crystal; space group; system; functional; result; experimental value
orthorhombic VBiCs2O6; Pnma; -; r²SCAN; "crystallographic density D_x 5.13 g/cm^3; energy relative to competing phases 8 meV atom⁻¹; energy of cohesion 4.45 eV atom⁻¹"; -
rhombohedral TaS2; R3m; -; rev-vdW-DF2; "crystallographic density D_x 7.10 g/cm^3; energy relative to competing phases 9 meV atom⁻¹; DOS at the Fermi level 0.53 per eV per atom"; TaS2 (hexagonal): density 6.86 g/cm³ (298 K)
hafnon (HfSiO4); -; -; r²SCAN; "crystallographic density D_x 6.95 g/cm^3; energy relative to competing phases -40 meV atom⁻¹; energy of cohesion 7.18 eV atom⁻¹"; density 7 g/cm³ (tetragonal, 298 K)
orthorhombic AuCs3Br; Ama2; -; rev-vdW-DF2; "crystallographic density D_x 3.86 g/cm^3; energy relative to competing phases 65 meV atom⁻¹; DOS at the Fermi level 0.35 per eV per atom"; -
trigonal Zn2SrSb2; P-3m1; -; r²SCAN; "crystallographic density D_x 5.63 g/cm^3; energy relative to competing phases -41 meV atom⁻¹; energy of cohesion 2.57 eV atom⁻¹; DOS at the Fermi level 0.01 per eV per atom"; -
PtGe4As2; Pnma; no spin; r²SCAN; "crystallographic density D_x 7.14 g/cm^3; energy of cohesion 3.86 eV atom⁻¹; DOS at the Fermi level 0.382 per eV per atom"; -
ScBr3; R-3c; -; GGA-PBEsol; "crystallographic density D_x 4.21 g/cm^3; energy relative to competing phases 83 meV atom⁻¹"; ScBr3 (R-3): density 3.91 g/cm³ (293 K)
orthorhombic Zn2SbAs; Pca2_1; -; r²SCAN; "crystallographic density D_x 6.22 g/cm^3; energy relative to competing phases 46 meV atom⁻¹; energy of cohesion 2.22 eV atom⁻¹"; -
Zr2Sn; P63/mmc; -; GGA-PBEsol; "crystallographic density D_x 7.79 g/cm^3; energy relative to competing phases 16 meV atom⁻¹; DOS at the Fermi level 0.32 per eV per atom"; -
orthorhombic SnNb5TiTe; Pmm2; -; r2SCAN+rVV10; "crystallographic density D_x 8.68 g/cm^3; energy of cohesion 5.90 eV atom⁻¹; DOS at the Fermi level 0.95 per eV per atom"; -
tetragonal YF2; I4/mmm; -; r²SCAN; "crystallographic density D_x 5.05 g/cm^3; energy relative to competing phases 359 meV atom⁻¹; energy of cohesion 5.59 eV atom⁻¹; DOS at the Fermi level 0.26 per eV per atom"; -
tetragonal PbO2; I4/m; -; r²SCAN; "crystallographic density D_x 7.49 g/cm^3; energy relative to competing phases 76 meV atom⁻¹; energy of cohesion 3.72 eV atom⁻¹"; "PbO2 (P42/mnm): density 9.3 g/cm³; PbO2 (rutile, P42/mnm): cohesive energy 3.358 eV per atom"
rhombohedral Sn4Ti6Sc; R-3m; -; r²SCAN; "crystallographic density D_x 6.16 g/cm^3; energy relative to competing phases -8 meV atom⁻¹; energy of cohesion 4.54 eV atom⁻¹; DOS at the Fermi level 0.69 per eV per atom"; -
rhombohedral Sn2GeI6; R-3; -; r2SCAN+rVV10; "crystallographic density D_x 5.08 g/cm^3; energy relative to competing phases 4 meV atom⁻¹; energy of cohesion 2.64 eV atom⁻¹"; -
cubic Co2NiTe4; Fd-3m; -; r²SCAN; "crystallographic density D_x 7.79 g/cm^3; energy relative to competing phases 0 meV atom⁻¹; energy of cohesion 3.48 eV atom⁻¹; DOS at the Fermi level 0.32 per eV per atom"; -
hexagonal Al2KGeAs; P6_3mc; -; r2SCAN+rVV10; "crystallographic density D_x 3.32 g/cm^3; energy relative to competing phases -16 meV atom⁻¹; energy of cohesion 3.53 eV atom⁻¹"; -
NaTlSe; F-43m; -; r2SCAN+rVV10; "crystallographic density D_x 5.41 g/cm^3; energy relative to competing phases 146 meV atom⁻¹; energy of cohesion 2.75 eV atom⁻¹"; -
orthorhombic Cd2SbAs; Pca2_1; -; r2SCAN+rVV10; "crystallographic density D_x 6.71 g/cm^3; energy relative to competing phases 2 meV atom⁻¹"; -
Sc2Ti3Sn3; P63/mcm; -; r²SCAN; "crystallographic density D_x 5.88 g/cm^3; energy relative to competing phases 154 meV atom⁻¹; energy of cohesion 4.39 eV atom⁻¹; DOS at the Fermi level 0.44 per eV per atom"; -
rhombohedral Ti4FeZn3O12; R3; -; r²SCAN; "crystallographic density D_x 5.13 g/cm^3; energy relative to competing phases 43 meV atom⁻¹; energy of cohesion 5.70 eV atom⁻¹"; -
hexagonal Mg4Ca3SrSi4; P-6m2; -; r²SCAN; "crystallographic density D_x 2.35 g/cm^3; energy of cohesion 3.08 eV atom⁻¹; DOS at the Fermi level 0.435 per eV per atom"; -
cubic TcMoV2; Fm-3m; -; r²SCAN; "crystallographic density D_x 8.82 g/cm^3; energy relative to competing phases 10 meV atom⁻¹; energy of cohesion 5.61 eV atom⁻¹; DOS at the Fermi level 0.53 per eV per atom"; -
tetragonal Ta2BaO6; P4/mmm; -; r²SCAN; "crystallographic density D_x 7.77 g/cm^3; energy of cohesion 7.12 eV atom⁻¹"; Ta2BaO6 (hexagonal, P6/mmm): density 7.65 g/cm³ (experimental density)
trigonal Ta4Sr5O15; P-3m1; -; r2SCAN+rVV10; "crystallographic density D_x 7.35 g/cm^3; energy relative to competing phases 14 meV atom⁻¹; energy of cohesion 6.95 eV atom⁻¹"; -
rhombohedral ScLuSb2; R-3m; -; r²SCAN; "crystallographic density D_x 7.20 g/cm^3; energy relative to competing phases 4 meV atom⁻¹; energy of cohesion 4.52 eV atom⁻¹; DOS at the Fermi level 0.13 per eV per atom"; -
Fe4NiPt; P3m1; -; r²SCAN; "crystallographic density D_x 10.52 g/cm^3; energy relative to competing phases 81 meV atom⁻¹; energy of cohesion 4.93 eV atom⁻¹; DOS at the Fermi level 1.02 per eV per atom"; -
tetragonal Mn2B; I4/mcm; -; r²SCAN; "crystallographic density D_x 7.30 g/cm^3; energy relative to competing phases 40 meV atom⁻¹; energy of cohesion 4.49 eV atom⁻¹; DOS at the Fermi level 0.30 per eV per atom"; density 7.19 g/cm³ (CuAl2 type, X-ray density, X-ray diffraction)
monoclinic InFeF5; C2/c; -; r2SCAN+U; "crystallographic density D_x 4.52 g/cm^3; energy relative to competing phases 26 meV atom⁻¹"; -
orthorhombic Pt7I8Br6; Pnnm; -; r²SCAN; "crystallographic density D_x 6.29 g/cm^3; energy relative to competing phases 50 meV atom⁻¹; energy of cohesion 2.97 eV atom⁻¹"; -
rhombohedral ZnSi2C2; R3m; -; r²SCAN; "crystallographic density D_x 3.92 g/cm^3; energy of cohesion 5.21 eV atom⁻¹; DOS at the Fermi level 0.069 per eV per atom"; -
Ge2Te3; P-31m; -; r²SCAN; "crystallographic density D_x 5.69 g/cm^3; energy relative to competing phases 25 meV atom⁻¹; energy of cohesion 2.95 eV atom⁻¹; DOS at the Fermi level 0.42 per eV per atom"; -
orthorhombic Cu2SiTe2Se; Cmc2_1; -; r²SCAN; "crystallographic density D_x 5.61 g/cm^3; energy relative to competing phases 65 meV atom⁻¹; energy of cohesion 3.41 eV atom⁻¹"; -